Calculations on Rh(CH3C(O)CC(CH3)O)(acac) adsorbed on Al/Rh-terminated RhAl(110) (acac: acetylacetonate) with rev-vdW-DF2 yield a r_max(Rh–O), adsorbate-internal bonds of 2.10 Å, a r_max(C–O), adsorbate-internal bonds of 1.38 Å and a r_max(Rh–C), adsorbate-internal bonds of 2.17 Å.